Calculated properties

gaseous NbF5(OMe2)⁺, doublet, in loosely held pieces, cation of: (dimethyl ether)pentafluoroniobium
functional: ωB97X-D3(BJ)
shortest Nb–F distance: 1.818 Å
Nb–O interatomic distance: 4.574 Å